polar orthorhombic (Pca21) Hf0.25Zr0.75O2 with Gd on 6.25% of the cation sites and compensating vacancies on 1.56% of the O sites, zero external stress, random alloy modelled by one Zr23Hf7Gd2O63 SQS by r²SCAN+rVV10 => mean Born dynamical charge of Gd 4.04 e, mean Born dynamical charge of Zr 5.33 e, mean Born dynamical charge of Hf 5.22 e, mean Born dynamical charge of O -2.65 e